Computed values

crystal  space group  system  functional  average volume per atom [Å^3/atom]
NiCu2Al  R-3m  +0.75% uniaxial strain along [0001]  EAM (force field)  13